First-principles data

monoclinic Bi2TiWO8 in C2, ε = +2.4% along [010], all other strain components zero
functional: PBE
hole conductivity effective mass (directional harmonic mean): 0.750 m_0
ΔE vs. the undeformed cell: 2.121 meV atom⁻¹
stress along the uniaxial loading direction (positive for tension): 2.373 GPa

monoclinic NbHf3O8 in P2/m, ε = +3% along [010], all other strain components zero
functional: PBE
ΔE vs. the undeformed cell: 14.10 meV atom⁻¹
stress along the uniaxial loading direction (positive for tension): 12.02 GPa

tetragonal NiMo in P4/mmm
functional: PBE
density: 9.738 g/cm^3
avg. NN distance rNN: 2.634 Å
unit-cell edge length a: 2.634 Å
c-axis length: 3.800 Å
average Ni-site bond length (8 nearest neighbors): 2.648 Å

orthorhombic HfNb2VO8 in Cmmm, ε = +1.6% along [001], all other strain components zero
functional: SevenNet-l3i5 (machine-learned potential)
ΔE vs. the undeformed cell: 3.443 meV atom⁻¹
stress along the uniaxial loading direction (positive for tension): 5.650 GPa

tetragonal TiTaO4 in I-4m2, uniaxial strain ε = +1.5% along [100]
functional: PBE
density of electronic states g(E) within roughly 0.2 eV on either side of the Fermi level: 0.621 states/eV per atom
spin polarization P close to the Fermi level: 86.58 %
largest local magnetic moment (spin contribution): 0.649 μB
ΔE vs. the undeformed cell: 0.065 meV atom⁻¹
stress along the uniaxial loading direction (positive for tension): 1.442 GPa

orthorhombic Zn7S6Se in Imm2, biaxially strained by -1% in the (001) plane
functional: mBJ
electron effective mass: 0.26 m_0

cubic MgCdGa4O8 in F-43m, uniaxial strain ε = +1% along [110]
functional: MACE-MPA-0 (machine-learned potential)
ΔE vs. the undeformed cell: 0.593 meV atom⁻¹
stress along the uniaxial loading direction (positive for tension): 1.672 GPa

A15 Ta3Ge
functional: optB88-vdW
density of electronic states g(E) within roughly 0.2 eV on either side of the Fermi level: 1.119 states/eV per atom

rhombohedral MnCoS2 in R-3m
functional: PBEsol
unit-cell edge length a: 3.420 Å
c-axis length: 15.97 Å
density: 5.479 g/cm^3
avg. NN distance rNN: 2.347 Å
shortest bond length from S to its first coordination sphere: 2.309 Å
longest S bond length in the first coordination shell: 2.459 Å

GeSi3C3Sn in P3m1
functional: GFN1-xTB (tight binding)
minimum optical phonon frequency ω_min at the Γ point (imaginary modes negative): 63.62 cm-1

hexagonal Na6NAs in P-6m2
functional: PBEsol
V/N: 20.8 Å^3/atom

trigonal SiSn in P3m1
functional: SCAN
theoretical band-gap energy: 0.00 eV